Simulation summary

Ti2AsS2 (C2/m) by HISS -> calculated band gap 0.00 eV
Mg4Zn4S7Se (P3m1) by HSE06 -> calculated band gap 3.16 eV
Cu2Te2S (C2/m), +3% biaxial strain in the (001) plane by vdW-DF-cx -> calculated band gap 0.00 eV
CoCu4Sn (F-43m) by HSEsol (remark: not the ground state) -> calculated band gap 0.00 eV
TiW2MoS2Se6 (Pmm2) by revTPSS -> calculated band gap 0.00 eV
wurtzite CdSe (P63mc) by WC -> calculated band gap 0.45 eV; vs measured: band gap 1.73 eV (wurtzite, at Γ)
Sb2SnSe5 (P1), (001) biaxial strain, ε∥ = -2.4%, ε⊥ = 0 by r2SCAN+D3(BJ) -> calculated band gap 1.47 eV
AlBN2 (R3m), 6 GPa by TASK -> calculated band gap 4.08 eV